Within r2SCAN, Pb3Sn (space group P63/m) is found to have a logarithmic moment ω_log of the Eliashberg spectral function at the r2SCAN level of 3.6 meV, a London magnetic penetration depth of the defect-free crystal from r2SCAN of 55 nm, a clean-limit coherence length (r2SCAN) of 39 nm, a r2SCAN superconducting gap anisotropy on the Fermi surface of 25 % and an electron–phonon coupling constant times mean square phonon energy in r2SCAN of 54 meV². Ti3Nb2CN4 (space group #166) was studied in r2SCAN, where its logarithmic moment ω_log of the Eliashberg spectral function at the r2SCAN level equals 25.0 meV, its intrinsic London penetration depth equals 43 nm, its clean-limit coherence length (r2SCAN) equals 20 nm, its r2SCAN superconducting gap anisotropy on the Fermi surface equals 31 % and its electron–phonon coupling constant times mean square phonon energy in r2SCAN equals 1246 meV². Nb2CuZn5 (space group #123) was studied in r2SCAN, where its logarithmic moment ω_log of the Eliashberg spectral function at the r2SCAN level equals 15.3 meV and its electron–phonon coupling constant times mean square phonon energy in r2SCAN equals 107 meV². Within r2SCAN, Y2PaTc2 (space group C2/c) is found to have a logarithmic moment ω_log of the Eliashberg spectral function at the r2SCAN level of 12.6 meV, a London magnetic penetration depth of the defect-free crystal from r2SCAN of 103 nm, a clean-limit coherence length (r2SCAN) of 266 nm, a r2SCAN superconducting gap anisotropy on the Fermi surface of 90 % and an electron–phonon coupling constant times mean square phonon energy in r2SCAN of 99 meV². HfTeS (space group #164) was studied in r2SCAN, where its logarithmic moment ω_log of the Eliashberg spectral function at the r2SCAN level equals 10.9 meV and its product λ⟨ω²⟩ of EPC constant and mean square phonon frequency equals 54 meV². TaB2 (tantalum diboride) (space group #166) was studied in r2SCAN, where its logarithmic moment ω_log of the Eliashberg spectral function at the r2SCAN level equals 27.5 meV, its London magnetic penetration depth of the defect-free crystal from r2SCAN equals 41 nm, its clean-limit coherence length (r2SCAN) equals 204 nm, its r2SCAN superconducting gap anisotropy on the Fermi surface equals 68 % and its electron–phonon coupling constant times mean square phonon energy in r2SCAN equals 1207 meV². Ba2La2Sc2HfRu2As2O8 (space group #139) was studied in r2SCAN, where its logarithmic moment ω_log of the Eliashberg spectral function at the r2SCAN level equals 14.8 meV, its London magnetic penetration depth of the defect-free crystal from r2SCAN equals 143 nm, its clean-limit coherence length (r2SCAN) equals 75 nm, its r2SCAN superconducting gap anisotropy on the Fermi surface equals 17 % and its electron–phonon coupling constant times mean square phonon energy in r2SCAN equals 241 meV². Within r2SCAN, Hf6NbN7 (space group #148) is found to have a logarithmic moment ω_log of the Eliashberg spectral function at the r2SCAN level of 18.6 meV, a London magnetic penetration depth of the defect-free crystal from r2SCAN of 47 nm, a clean-limit coherence length (r2SCAN) of 24 nm, a r2SCAN superconducting gap anisotropy on the Fermi surface of 34 % and an electron–phonon coupling constant times mean square phonon energy in r2SCAN of 1204 meV². Within r2SCAN, Sc4TiTaMo4C10 (space group R-3m) is found to have a logarithmic moment ω_log of the Eliashberg spectral function at the r2SCAN level of 27.3 meV, a London magnetic penetration depth of the defect-free crystal from r2SCAN of 96 nm, a clean-limit coherence length (r2SCAN) of 5 nm, a r2SCAN superconducting gap anisotropy on the Fermi surface of 88 %, an electron–phonon coupling constant times mean square phonon energy in r2SCAN of 2160 meV² and a Jd (clean limit) of 234 MA/cm². TiTa3 (space group C2/m) was studied in r2SCAN, where its logarithmic moment ω_log of the Eliashberg spectral function at the r2SCAN level equals 11.8 meV, its London magnetic penetration depth of the defect-free crystal from r2SCAN equals 71 nm, its clean-limit coherence length (r2SCAN) equals 15 nm, its r2SCAN superconducting gap anisotropy on the Fermi surface equals 31 % and its electron–phonon coupling constant times mean square phonon energy in r2SCAN equals 253 meV². Within r2SCAN, Pd16S7 (space group #217) is found to have a logarithmic moment ω_log of the Eliashberg spectral function at the r2SCAN level of 12.2 meV, a London magnetic penetration depth of the defect-free crystal from r2SCAN of 130 nm, a clean-limit coherence length (r2SCAN) of 106 nm, a r2SCAN superconducting gap anisotropy on the Fermi surface of 27 % and an electron–phonon coupling constant times mean square phonon energy in r2SCAN of 174 meV². CaF2-type PtGa2 was studied in r2SCAN, where its logarithmic moment ω_log of the Eliashberg spectral function at the r2SCAN level equals 8.9 meV, its London magnetic penetration depth of the defect-free crystal from r2SCAN equals 30 nm, its clean-limit coherence length (r2SCAN) equals 415 nm, its r2SCAN superconducting gap anisotropy on the Fermi surface equals 20 %, its electron–phonon coupling constant times mean square phonon energy in r2SCAN equals 118 meV² and its Jd (clean limit) equals 27 MA/cm².